DFT results

formula & symmetry & system & functional & remark & result & observed \\
\hline
rhombohedral LaNaO2 (lanthanum sodium oxide) & R-3m & fixed LaCuO2 cell & PET-OMAD-S (machine-learned potential) & - & wavenumber of the lowest-lying optical phonon at the Brillouin zone centre (negative if imaginary) -175.0 cm⁻¹ & - \\
Fe5Mn3 & Im-3m & - & MACE-MPA-0 (machine-learned potential) & - & G_VRH 82.31 GPa; VRH Young's modulus 196.8 GPa; elastic stiffness coefficient c11 155.1 GPa; elastic stiffness coefficient c12 84.01 GPa; elastic stiffness coefficient c44 142.8 GPa; Hill-averaged Poisson ratio 0.196 & - \\
W2VN3 & C2/m & - & r2SCAN & doubtful: it includes the strain energy of another functional's geometry & formation energy per atom -0.4 eV per atom & - \\
monoclinic VPtS4 (vanadium platinum sulfide) & P2/m & pressurized to 0.5 GPa & PBE+D3(BJ) & - & mean atomic volume 17 Å^3/atom & - \\
rhombohedral Hf-Fe-Pt compound Hf2FePt3 & R-3m & - & MACE-MPA-0 (machine-learned potential) & - & mean atomic volume 17 Å^3/atom & - \\
In3B3P5As & P3m1 & +2% uniaxial strain along [0001], other dimensions held & MACE-MPA-0 (machine-learned potential) & - & energy relative to the unstrained structure 4.199 meV/atom; σ_uniaxial (tensile > 0) 3.466 GPa & - \\
cubic Li-Pd-In compound Li2PdIn & F-43m & +2% axial strain along [111] at fixed cross-section & PBEsol & doubtful: it includes the strain energy of another functional's geometry & energy relative to the unstrained structure 7.820 meV/atom & - \\
Sn4GeSi3 & Pmm2 & +2.4% biaxial strain in the (010) plane & PET-OMat-S (machine-learned potential) & - & mean atomic volume 29 Å^3/atom & - \\
rhombohedral ordered In1.5Ga0.5O3 & R3 & under biaxial strain of +2% in the (0001) plane, other dimensions fixed & HSE06@PBE & - & calculated smallest direct gap 2.681 eV & - \\
rhombohedral ZrRuN2 (zirconium ruthenium nitride) & R-3m & +3% [11-20] uniaxial strain & PBEsol & - & mean atomic volume 10 Å^3/atom & - \\
rhombohedral ordered In0.5Al0.5N & R-3m & under biaxial strain of +1% in the (0001) plane, other dimensions fixed & GLLB-SC & - & calculated band gap 2.9 eV & In0.5Al0.5N (alloy, wurtzite, P63mc): optical gap 2.56 eV (film, sputtered on sapphire, degenerate n-type 10^20-10^21 cm-3, Burstein-Moss shifted) \\
IrCo & P63/mmc & +1.2% biaxial strain in the (0001) plane & LDA & not the ground state & magnetization M 0.8 μB/atom & - \\
trigonal Pb2V2Te5 (lead vanadium telluride) & P-3m1 & - & LDA & - & magnetization M 0.5 μB/atom & - \\
cubic V-Mn compound VMn & Pm-3m & - & LDA & doubtful & density of states within about 0.2 eV of the Fermi energy 0.358 states/eV per atom & - \\
monoclinic TlMnW2O8 (thallium manganese tungsten oxide) & P2/c & - & PBE+U & - & lattice parameter a 10.37 angstrom; unit cell dimension b 6.004 angstrom; unit-cell edge length c 5.198 angstrom; conventional-cell β 92.00 ° & - \\
tetragonal HfNi2Si2 (hafnium nickel silicide) & I4/mmm & under biaxial strain of +2.4% in the (001) plane, other dimensions fixed & PBE & - & density of states within about 0.2 eV of the Fermi energy 0.516 states/eV per atom; direction-averaged in-plane stress σip (positive for tension) 7.869 GPa & - \\